First-principles data

Crystal; Symmetry; Case; Functional; Remark; Result
(104)-oriented tetragonal Ba2CuF6 surface; I4/mmm; outermost layer 1.5 F (out of CuF6), subsurface Ba, CuF4.5 (out of CuF6) and Ba; DFT-r2SCAN; -; "empty surface states below conduction bottom 0.39 eV; tensile surface stress averaged over directions 0.0 N/m"
(111)-oriented cubic LaTi2Al20 surface; Fd-3m; outermost layer La, subsurface 3 Al; DFT-r2SCAN; -; work function 3.7 eV
(11-1)-oriented monoclinic K4B10O15(OH)4 surface; C2/c; outermost layer K, subsurface half a plane of K2H2 and O, from the bulk band edges; DFT-HSE06; -; electron affinity -0.4 eV
Mg3Te2Se; Cc; F on Te's site, site 4a at 0.39 0.08 0.14; r2SCAN+rVV10 with HSE06 band edges; -; "zero phonon line (hole capture at charge 0) 2.39 eV; relaxation energy (hole capture at charge 0) 1.13 eV; mean phonon energy (hole capture at charge 0) 22 meV; lower bound on the Huang Rhys factor (hole capture at charge 0) 52.5; classical barrier to nonradiative capture (hole capture at charge 0) 0.35 eV; emission peak if radiative (hole capture at charge 0) 1.25 eV"
Ag2In2TeSe3; C2; (110) surface, ending in Se over In, from the bulk band edges; DFT-HSE06; -; electron affinity 5.0 eV
cubic carbon (C); Fd-3m; P–H complex (P_C–H_i); DFT-HSE06; P_C–H_i(+2) is lower with its parts further apart; net spin moment (charge +2) 0 μB
GaTeCl; Pnnm; Te on Cl's site; DD-RSH-CAM; -; "transition level above valence band (+2/+1) 0.40 eV; transition level below conduction band (+2/+1) 3.20 eV; transition level above valence band (+1/0) 1.32 eV; transition level below conduction band (+1/0) 2.28 eV; transition level above valence band (0/-1) 2.14 eV; transition level below conduction band (0/-1) 1.45 eV"
NiSb2O6; P42/mnm; (100) surface, ending in 3 O over NiSb2; r2SCAN+U; -; "filled surface states above valence top 0.70 eV; tensile surface stress averaged over directions 1.5 N/m"
HfZr3O8; P1; Hf vacancy; r2SCAN with HSE06 band edges; further charges may be stable; "transition level above valence band (-1/-2) 1.73 eV; transition level below conduction band (-1/-2) 3.81 eV; transition level above valence band (-2/-4) 1.80 eV; transition level below conduction band (-2/-4) 3.73 eV"
Li4TaNb3O12; R3; O vacancy, site 9b at 0.01 0.38 0.47; DD-RSH-CAM; further charges may be stable; "zero phonon line (hole capture at charge +1) 4.77 eV; relaxation energy (hole capture at charge +1) 1.24 eV; mean phonon energy (hole capture at charge +1) 77 meV; lower bound on the Huang Rhys factor (hole capture at charge +1) 16.2; classical barrier to nonradiative capture (hole capture at charge +1) 2.52 eV; emission peak if radiative (hole capture at charge +1) 3.53 eV"
PrY3S6; P21/m; (100) surface, ending in S over Y and S, from the bulk band edges; DFT-r2SCAN; 4f levels left out; electron affinity 4.0 eV
cubic double perovskite Ba2ScTaO6; -; K at the Ba position (KBa), growth conditions giving the lowest defect formation energy; r2SCAN with HSE06 band edges; further charges may be stable; formation energy with Fermi level in mid gap -0.55 eV